DFT results

HSE06 run on wurtzite GaN [P63mc], B on Ga's site next to interstitial F, charge 0, spin 1/2, about Cs symmetry, nucleus: B with 1 F at 1.38 Å and 3 N at 1.62 to 1.63 Å, part of the defect, 3.38 Å from the atom with the most spin (remark: in a test radical the isotropic part was over 25% off the all-electron value) finished: ¹¹B Fermi contact term A_iso = 8.43 MHz, b(¹¹B) (A∥ = a + 2b) = 2.56 MHz
r2SCAN ΔSCF on r2SCAN+rVV10 geometries run on bare monoclinic HfO2(-111), C atom (bonded to 3 H and C; one of 3 alike) of intact adsorbed dicobalt hexacarbonyl tert-butylacetylene, coverage 0.76 per nm² (remark: its lab check passed, but had no case like this; at best metastable, as a reacted form is lower) finished: C 1s BE (vs. E_vac of the adsorbate-free surface, one-point calibration to experiment) = 289.49 eV
PBEsol + Kubo-Greenwood run on cubic W [Im-3m], Br randomly substituted for W, 3.0 per 100 lattice sites, atoms at rest, averaged over directions (remark: spin-orbit coupling, which is left out, would probably raise it) finished: electrical resistivity in the T → 0 limit = 33.1 μΩ·cm, ρ_res/c (c = defect concentration) = 11 μΩ cm per % of sites
transition-state theory on HSE06-D3(BJ)//r2SCAN+rVV10 with a ωB97M-V cluster correction run on α-cristobalite SiO2(101) with 4.9 single silanols per nm², etch step (*O)3Si(CH3) + CF3(g) → (*O)3Si(CH2•) + CHF3(g) (CF3• taking H), 1.63 nm² cell (remark: r2SCAN+rVV10 missed its lab check on barriers; a barrierless path may exist; semilocal DFT tends to lower or remove radicals' barriers) finished: base-10 logarithm of the reaction rate in s⁻¹ per unoccupied site, starting from the gaseous reactant at 1 Torr and 25 °C = -4.7, base-10 logarithm of the reaction rate in s⁻¹ per unoccupied site, starting from the gaseous reactant at 1 Torr and 250 °C = -1.9, base-10 logarithm of the reaction rate in s⁻¹ per unoccupied site, starting from the gaseous reactant at 1 Torr and 600 °C = -0.1, log10 of the rate constant in s⁻¹ for passage from the adsorbed state through the TS at 25 °C = 2.8, log10 of the rate constant in s⁻¹ for passage from the adsorbed state through the TS at 250 °C = 6.5
RPBE + harmonic transition-state theory on rescaled r2SCAN geometries and vibrations run on cubic CoSi2 [Fm-3m], helium hopping between interstitial positions, on the way He takes a site of Co and pushes that atom out, under 1 bar of He, as if the solution stayed dilute and no compound formed (remark: not checked against measurements; one saddle of the network is mostly a move of host atoms, with an assumed prefactor) finished: base-10 logarithm of the permeability in atoms per meter per second at 100 °C = -42.5, base-10 logarithm of the permeability in atoms per meter per second at 400 °C = -16.3, base-10 logarithm of the permeability in atoms per meter per second at 800 °C = -4.1
PBEsol ΔSCF on r2SCAN+rVV10 geometries run on bare TiN(100) surface, C atom (bonded to 2 H, N and C; C-N 1.48 Å, C-C 1.52 Å; one of 3 alike) of intact adsorbed Hf(NEtMe)4, coverage 0.56 per nm² (remark: not checked against measurements; the hole is probably overscreened in this small cell) finished: core-level C 1s binding-energy shift (relative to C bonded to 2 H, N and C in gaseous Hf(NEtMe)4, after adding the adsorbate-free surface's work function) = -1.35 eV
r2SCAN on r2SCAN+rVV10 geometries run on hydroxylated wurtzite ZnO(0001), with 5.6 bridging OH per nm², surface Zn atom (bonded to 3 O; 1.4 Å below the adsorbate-free surface's top heavy atom) beside reacted SiH3(NiPr2) (split into C6H16NSi (on O) and H (on Zn)), coverage 0.92 per nm² (remark: the slab has an unscreened polarization field; other products may be lower) finished: Bader effective charge of zinc in the ground state = 1.23 e, final-state Bader charge of Zn, including the core-hole charge = 1.77 e
PBEsol (partly with r2SCAN force constants) + T-matrix and Boltzmann transport run on 3C-SiC, titanium-for-carbon substitution, charge +1, 1 unpaired electron, Ti relaxed off the site, like an interstitial beside a vacancy, no free-carrier scattering, 1e20 defects/cm³ (remark: the same calculation in r2SCAN missed its lab check on dopants that give free carriers; the defect's scattering is probably a little low; leaves out scattering by the defect's spin or reorientation; from a small supercell, whose images affect the defect strongly; sensitive to a small gap between the defect's levels) finished: mean inverse phonon lifetime at 2 THz from defect-induced force-constant changes alone = 0.43 ns⁻¹, mean inverse phonon lifetime at 3 THz from defect-induced force-constant changes alone = 2.8 ns⁻¹, mean inverse phonon lifetime at 4 THz from defect-induced force-constant changes alone = 13 ns⁻¹, mean inverse phonon lifetime at 6 THz from defect-induced force-constant changes alone = 230 ns⁻¹, mean inverse phonon lifetime at 8 THz from defect-induced force-constant changes alone = 200 ns⁻¹, mean inverse phonon lifetime at 12 THz from defect-induced force-constant changes alone = 200 ns⁻¹
r2SCAN run on amorphous In-Ga-Zn oxide (In:Ga:Zn = 3:2:1), O atom (bonded to 4 In; 3.73 Å from the defect) at interstitial H (charge +1; as a hydroxyl; nearest metals Zn at 2.3 Å, In at 2.4 Å, In at 2.6 Å, In at 2.7 Å and In at 3.5 Å) (remark: such values missed their lab check; a learned potential made the glass) finished: electric quadrupole coupling constant C_Q of the O-17 nucleus = -1.58 MHz, quadrupolar asymmetry parameter η_Q = 0.72
PBE0-D3(BJ)//ωB97X-D3(BJ) run on gas-phase abstraction NbH3Cp2 + Cl → NbH2Cp2 + HCl (remark: the same calculation in ωB97M-V missed its lab check on transition metals' reaction enthalpies) finished: 298 K reaction enthalpy = -176.1 kJ/mol
r2SCAN + spin-orbit coupling run on orthorhombic CaCuSn [Imm2], r2SCAN structure, axes a < c < b finished: ballistic-limit conductance per cross-sectional area, current crossing the (001) plane = 0.213 ×10¹⁵ S/m², ballistic-limit conductance per cross-sectional area, current crossing the (100) plane = 0.387 ×10¹⁵ S/m², ballistic-limit conductance per cross-sectional area, current crossing the (010) plane = 0.211 ×10¹⁵ S/m², ballistic-limit conductance per cross-sectional area, current crossing the (110) plane = 0.381 ×10¹⁵ S/m², ballistic-limit conductance per cross-sectional area, current crossing the (101) plane = 0.349 ×10¹⁵ S/m², ballistic-limit conductance per cross-sectional area, current crossing the (011) plane = 0.216 ×10¹⁵ S/m²
r2SCAN run on tetragonal WSi2 [I4/mmm], niobium-for-silicon substitution, rich limits set by the pure elements or spontaneous vacancies, ignoring other compounds (remark: not checked against measurements; may not be converged with the cell's size) finished: dissolution energy of Nb from bulk Nb (W-rich) = 2.28 eV, dissolution energy of Nb from bulk Nb (Si-rich) = 2.75 eV
RPBE on rescaled r2SCAN geometries run on orthorhombic ZrSi2 [Cmcm], freestanding 0.93-nm-diameter nanowire oriented along the [001] direction, 15 atoms per repeat, as Zr5Si10 (remark: not checked against measurements; partly reconstructed from the ideal cut) finished: E − E_bulk per atom at 0 K = 0.781 eV per atom, (E − E_bulk)/A at 0 K (A the nominal surface area) = 1.72 J/m²
rev-vdW-DF2 + harmonic transition-state theory run on outward hopping of atomic H at the Cu(100) facet, the most weakly bound atom of an adsorbed layer of 10.2 H atoms/nm² (6 per cell), with the others left on the surface, from its most stable site up to 2.15 Å deep to that on the surface, no tunneling (remark: not checked against measurements; a host atom moved far off its site; metastable, as a structure with another adatom moved lies lower; rough, as the saddle is mainly a motion of other atoms; the saddle leads to a state with another adatom moved; almost no barrier, so only a formal rate) finished: base-10 logarithm of the rate constant in s⁻¹ at 200 °C = 13.0, base-10 logarithm of the rate constant in s⁻¹ at 300 °C = 13.1, base-10 logarithm of the rate constant in s⁻¹ at 400 °C = 13.1
TASK on r2SCAN+rVV10 geometries run on orthorhombic (Pca2_1) Hf0.5Zr0.5O2(001) ferroelectric capacitor with N-terminated ZrN(111) electrodes at zero bias, 8 cation planes thick, ordered alloy, rock-salt ZrN strained to fit the film, abrupt single-domain model, polarization counted from cubic fluorite (remark: not checked against measurements; the electrode is strained by up to 6.7%; an electrode reconstructed) finished: out-of-plane electric field E_film (negative if opposed to the polarization P) = 2.9 MV/cm
HISS run on fluorine substituting for oxygen in amorphous indium gallium zinc oxide (In:Ga:Zn = 2:1:1), mean over sites (remark: a learned potential made the glass; not checked against measurements) finished: Fermi level, counted upwards from the conduction band minimum, at which the ion takes two electrons and parts into a neutral O vacancy and a distant ion (charge +1) = 0.41 eV
optB88-vdW//rev-vdW-DF2 run on AlI2 adsorbed on Al/Co-terminated CoAl(110) precovered with 6.6 Cl per nm², 0.91 nm² cell (remark: the same calculation in rev-vdW-DF2 missed its lab check on clean surfaces; an adsorbed state may be short-lived; a bond is so stretched that an adsorbate may be little more than its pieces) finished: change in adsorption energy relative to the clean surface (positive = weaker binding) = 1.06 eV
r2SCAN run on As-site Ga near the Al2O3/GaAs(001) interface with arsenic-terminated GaAs, 1.5 Å into the GaAs from interface 2, the lower As-terminated (001) face of GaAs against Al2O3, at a site bonded to 1 Al + 1 As + 2 Ga, Fermi level at the VBM of GaAs, against α-Ga and grey As (remark: one site in one model; not checked against measurements) finished: defect formation energy in charge state -1 = 1.51 eV, defect formation energy in charge state -2 = 2.16 eV
HSE06 run on α-Si3N4 [P31c], Ce on Si's site, on the 6c site with 4 N neighbours at a mean 1.74 Å, with the pure elements as reservoirs (remark: a hybrid suits this metal reservoir poorly; not checked against measurements) finished: E_form (E_F at midgap) = 2.07 eV, stable charge state q at midgap E_F = -1 e, defect formation energy of the +2 charge state for E_F at the valence band edge = 0.26 eV, defect formation energy of the 0 charge state for E_F at the valence band edge = 2.23 eV, defect formation energy of the -1 charge state for E_F at the valence band edge = 5.13 eV, defect formation energy of the -2 charge state for E_F at the valence band edge = 10.58 eV
LDA run on Hf0.25Zr0.75O2:Y (Pca2₁, 6.25% cation-site substitution, 1.56% of O sites vacant for charge balance), stress-free, one quasi-random Zr23Hf7Y2O63 cell, uniform polarization reversal with the polar and spacer layers swapping roles (remark: the same calculation in r2SCAN+rVV10 missed its lab check; real films switch at far lower fields) finished: theoretical intrinsic coercivity from the steepest slope of the polarization-reversal path, forward = 7.7 MV/cm, intrinsic E_c from the steepest slope of the path (backward) = 6.5 MV/cm
r2SCAN+rVV10 on rev-vdW-DF2 geometries run on bare RuAl(110) surface, ordered monolayer of the sulfonic acid C6H6O3S (R-SO3H → RSO3* + ½ H2, R = phenyl) (remark: this kind of calculation missed its lab check; r2SCAN+rVV10's magnetism here may be an artefact; at one density or more, a ring has leant over, and binds through its carbons) finished: packing density with the lower energy per molecule (3.19 vs. 3.99) = 3.19 molecules/nm²
ωB97X-D3(BJ) run on transition state of the gas-phase ligand exchange MoHCp(CO)3 + SiH2Cl2 → MoCpCl(CO)3 + SiH3Cl, singlet path finished: breaking Mo–H bond length = 2.14 angstrom, Mayer bond order of the breaking Mo–H bond = 0.22, breaking Si–Cl bond length = 2.41 angstrom, Mayer bond order of the breaking Si–Cl bond = 0.56, bond-forming Mo···Cl distance = 3.06 angstrom, MBO(Mo···Cl) for the bond being formed = 0.36
RPBE ΔSCF on r2SCAN+rVV10 geometries run on clean (111) surface of platinum, surface Pt atom (bonded to 9 Pt, and to C of the adsorbate; 0.2 Å above the adsorbate-free surface's top heavy atom; one of 2 alike) beside the adsorbed product of the step Et* → CH2=CH2* + H* (earlier: Et is adsorbed alone), coverage 0.94 per nm² (remark: the program warned about the relaxation's electronic state; the product may have lower forms) finished: Pt 4f7/2 binding energy (referenced to the Fermi level, calibrated to one measured line) = 71.33 eV, Pt 4f7/2 core-level shift with respect to the substrate line = 0.27 eV
r2SCAN+rVV10 run on tetragonal HfO2:Y,V (P42/nmc, 6.25% Y and 6.25% V relative to all cations), stress-free, one quasi-random Hf28Y2V2O64 cell (remark: the tetragonal cell is distorted, and is tetragonal only on average) finished: mean q_B(Y) = 2.26 e, mean q_B(Hf) = 2.74 e, mean q_B(V) = 2.32 e, mean q_B(O) = -1.34 e
ωB97X-D3(BJ) run on saddle point for the gas-phase Pt(CH2CHCH2)2 + SiCl(CH3)3 → Pt(CH2CHCH2)Cl + Si(CH2CHCH2)(CH3)3 ligand-exchange reaction, singlet path, step 1 of 2 finished: Si-C internuclear distance for the bond formed in going from reactants to products = 3.57 angstrom, Mayer bond index of the Si-C bond that the reaction creates = 0.00
HSE06 on r2SCAN+rVV10 geometries run on cation-codoped polar orthorhombic HfO2 containing Sr (6.25% of cation sites) and Ta (12.5% of cation sites), stress-free, one quasi-random Hf26Ta4Sr2O64 cell, lowest unconstrained path found for polarization reversal in 32 formula units (remark: the saddle is unconfirmed) finished: theoretical E_gap (at the transition state) = 5.21 eV
rev-vdW-DF2 run on gaseous In2(dmae)2(Me)4, from the crystal with space group Pna21 finished: total dipole moment = 0.84 D, lowest harmonic wavenumber = 18 1/cm, d_avg(In–O) = 2.228 angstrom, d_avg(In–C) = 2.176 angstrom, d_avg(In–N) = 2.609 angstrom
PBE0-D3(BJ)//ωB97X-D3(BJ) run on gas-phase dissociation W(CO)4(PMe3) → W(CO)3(PMe3) + CO (remark: not checked against measurements) finished: bond dissociation energy at 0 K = 2.11 eV
r2SCAN run on amorphous indium gallium oxide with an atomic In:Ga ratio of 2:1, O atom (bonded to 4 In; 3.03 Å from the defect) at an O vacancy with one H 4.3 Å away (charge -1; as H on metal; the missing O was bonded to 2 In and 1 Ga; the metals nearest to the vacant site are In at 1.8 Å, In at 2.0 Å, In at 2.2 Å, In at 2.3 Å and In at 3.8 Å) (remark: not checked against measurements; a learned potential made the glass; it may ionize in a larger cell; metals trap two of the electrons, and in HSE06 such forms are almost never as stable as charge +1; without the cell's charged background, about 0.2 eV higher per unit of positive charge; with the core hole its sign may differ) finished: initial-state O 1s core-level binding energy shift relative to the O average in the defect-free film = 0.68 eV, initial-state O 1s core-level shift (CLS) from the same atom's binding energy in the pristine structure = -0.01 eV
LDA on r2SCAN+rVV10 geometries run on a shorted capacitor of polar (Pca21) ZrO2 (001) between W(110) electrodes, 8 cation planes thick, bcc W strained to fit the film, abrupt single-domain model, polarization counted from cubic fluorite, with 1/2 H added for each outermost cation at its top interface (remark: not checked against measurements; such voltages were far off in lab checks, mostly with the wrong sign) finished: internal bias voltage at zero displacement field (top minus bottom electron barrier height) = -0.09 V
r2SCAN on HSE06 geometries run on alpha-Al2O3 [R-3c], rhodium-for-aluminum substitution, charge +1, spin 1/2, about C1 symmetry, nucleus: O with 3 Al at 1.89 to 2.05 Å and 1 Rh at 1.97 Å, 1.97 Å from the atom with the most spin finished: oxygen-17 quadrupole coupling constant (QCC) = -4.09 MHz, ∫(ρ↑ − ρ↓) dV over the atom's Voronoi cell = 0.030 electrons
r2SCAN run on amorphous indium gallium oxide with an atomic In:Ga ratio of 1:2, Ga atom (bonded to 5 O; 3.23 Å from the defect) at an O vacancy holding one H (charge -1; as H on metal; the missing O was bonded to 1 In and 2 Ga; nearest metals Ga at 1.7 Å, Ga at 1.9 Å, In at 2.2 Å, In at 3.2 Å and Ga at 3.5 Å) (remark: not checked against measurements; a learned potential made the glass; the structure isn't a minimum in HSE06; metals trap two of the electrons, and in HSE06 such forms are almost never as stable as charge +1; without the cell's charged background, about 0.2 eV higher per unit of positive charge; with the core hole its sign may differ) finished: initial-state Ga 1s core-level binding energy shift relative to the Ga average in the defect-free film = 0.17 eV, initial-state Ga 1s core-level shift (CLS) from the same atom's binding energy in the pristine structure = -0.02 eV